DFT results

## Tb2Fe12P7 (No. 6)
r2SCAN meta-GGA results
C11: 226 GPa
C12: 95.2 GPa
C13: 66.2 GPa
C22: 199 GPa
C23: 70.7 GPa
C33: 228 GPa

## ScRu3Al2 (Cmmm)
r2SCAN meta-GGA results
unscreened Drude ħω_p: 5.26 eV
lowest of the three principal unscreened plasma energies: 4.51 eV
−Re(ε)/Im(ε) at a wavelength of 633 nm: 0.04
fraction of incident sunlight absorbed by an opaque specimen: 42 %
visible transmittance T_vis at a film thickness of 10 nm: 40 %
average imaginary part of the interband relative permittivity (800–2500 nm): 29

## Cs2RbHg2F7 (No. 139)
r2SCAN meta-GGA results
electron DOS effective mass: 0.54 mₑ
effective density of states for electrons at T = 300 K: 9.9e+18 cm⁻³
E_CB2 − E_CB1: 1.23 eV
hole eff. mass: 1.7 mₑ
mh* (DOS): 7.3 mₑ
300 K effective density of valence-band states NV: 5e+20 cm⁻³

## Mn2PaNbO8 (P1)
r2SCAN+U results
electron DOS effective mass: 1.9 mₑ
effective density of states for electrons at T = 300 K: 6.4e+19 cm⁻³
ΔE to next CB (same spin): 0.94 eV
opposite-spin CB edge relative to the overall CB minimum: 0.26 eV
hole eff. mass: 3.3 mₑ
mh* (DOS): 4.5 mₑ

## Cs4(SH)2Se (No. 139)
r2SCAN+rVV10 results
energy above the convex hull: 29 meV atom⁻¹
cohesion energy: 2.91 eV atom⁻¹
crystallographic density Dx: 3.74 g/cc

## ScRh4PdGa2 (P4/mmm)
r2SCAN meta-GGA results
interband contribution to ε2 at 0.5 eV: 45
interband contribution to ε2 at 0.75 eV: 36
interband contribution to ε2 at 1 eV: 40
interband contribution to ε2 at 1.25 eV: 34
interband contribution to ε2 at 1.5 eV: 30
interband contribution to ε2 at 2 eV: 24

## Sc5Mg2Rh2Ag (No. 127)
r2SCAN meta-GGA results
occupation n_3d per Sc atom: 1.9
EF-referenced center of mass of the occupied Sc 3d partial DOS: -1.70 eV
occupation n_4d per Rh atom: 8.5
EF-referenced center of mass of the occupied Rh 4d partial DOS: -2.88 eV
occupation n_4d per Ag atom: 9.7
EF-referenced center of mass of the occupied Ag 4d partial DOS: -5.44 eV

## BiPd2O4 (P-1)
r2SCAN meta-GGA results
average Bader volume of Bi: 18.4 Å^3
average Bader volume of Pd: 13.8 Å^3
average Bader volume of O: 11.1 Å^3

## Sc6ZrIn (No. 123)
r2SCAN meta-GGA results
largest on-site spin moment (sphere-integrated): 0.50 μB

## BaLaAuS3 (No. 63)
r2SCAN+rVV10 shifted to the HSE06 gap results
long-wavelength limit of the optical refractive index n∞: 2.52
high-frequency dielectric constant ε∞: 6.37
refractive index at 589 nm: 2.70
zero-frequency electronic birefringence Δn(0): 0.074
optical anisotropy Δn (589 nm): 0.097
optical absorption edge at 1 μm⁻¹ (direct transitions only): 2.85 eV

## CaCO3-IIIb (No. 2)
r2SCAN meta-GGA results
heat of formation: -2.4 eV atom⁻¹
measured: CaCO3 (calcite, R-3c): formation enthalpy -1206.9 kJ/mol (298 K)

## LiSr2Pd4As3 (No. 115)
r2SCAN meta-GGA results
N_4d(EF) of Sr in states/(eV·Sr atom): 0.32
N_4d(EF) of Pd in states/(eV·Pd atom): 0.40
N_4s(EF) of As in states/(eV·As atom): 0.037
N_4p(EF) of As in states/(eV·As atom): 0.57

## K3Pr2TmTe6 (No. 12)
r2SCAN+rVV10 results
remark: 4f levels left out
energy above the convex hull: 5 meV atom⁻¹
crystallographic density Dx: 5.08 g/cc
spin-orbit-corrected formation energy per atom: -1.640 eV atom⁻¹

## N2SeS2O2 (No. 15)
r2SCAN+rVV10 results
cell volume per atom: 17 Å^3/atom

## MgPd14Bi (P4/mmm)
r2SCAN meta-GGA results
σ_abs/V for a small spherical nanoparticle in water at λ = 400–700 nm: 17 μm²/μm³
σ_abs/V for a small spherical nanoparticle in water at λ = 700–1350 nm: 3.7 μm²/μm³

## La6RuRh (R-3)
r2SCAN meta-GGA results
interband contribution to ε2 at 3 eV: 12
interband contribution to ε2 at 5 eV: 4.8

## La2Rh2Cd (No. 127)
r2SCAN meta-GGA results
L* value: 80
a*: 0.00
b* (CIELAB color): 1
chroma (C*ab): 1

## Ca2Cu7Zn (No. 115)
r2SCAN meta-GGA results
L* value: 87
a*: 3
b* (CIELAB color): 11
chroma (C*ab): 11

## HfTi3CN3 (Pm-3m)
r2SCAN meta-GGA results
density of electronic states at εF: 0.36 per eV per atom

## CaNiSn (No. 62)
r2SCAN meta-GGA results
magnitude of the Ni quadrupole coupling constant: 9.86 MHz
highest nuclear quadrupole resonance frequency of nickel: 5.23 MHz
tin electric field gradient (Vzz): 7.85 ×10²¹ V/m²
Sn quadrupolar asymmetry parameter ηQ: 0.02

## La8IrSn2 (No. 12)
r2SCAN meta-GGA results
closest La–Ir contact distance: 2.84 Å
La–La nearest-neighbor distance: 3.08 Å
closest La–Sn contact distance: 3.39 Å

## RuRh8 (I4/mmm)
r2SCAN meta-GGA results
N_4d(EF) of Ru in states/(eV·Ru atom): 1.15
N_4d(EF) of Rh in states/(eV·Rh atom): 0.95

## Sc4CoSe (Pnma)
r2SCAN meta-GGA results
average Bader volume of Sc: 13.9 Å^3
average Bader volume of Co: 30.9 Å^3
average Bader volume of Se: 29.8 Å^3

## LaMgB12 (No. 123)
r2SCAN meta-GGA results
plasma frequency: 3.56 eV
√⟨v_F²⟩: 7.72 ×10⁵ m/s
electrical resistivity times electron MFP: 30.6 ×10⁻¹⁶ Ω m²
smallest intraband plasma frequency: 3.20 eV
ħω_p (max): 3.72 eV
electrical resistivity times electron mean free path (ρ·λ) for transport along the best axis: 27.6 ×10⁻¹⁶ Ω m²